DFT results

## Si0.5Ge0.5(100)-(2×1), with one H on each dimer atom, etch step (*Ge)(*Si)(*SiH)GeH + HCl(g) → (*Ge)(*SiH)GeHCl + *SiH (HCl breaking the Ge-Si back bond), at the Ge that starts bonded to H at 1.54, Si at 2.40, Si at 2.46 and Ge at 2.44 Å, whose 2.40 Å bond breaks, 1.22 nm² cell
r2SCAN+rVV10 results
remark: one random arrangement of the alloy
length of the new Ge-Cl bond in the product: 2.19 Å
length of the new Si-H bond in the product: 1.48 Å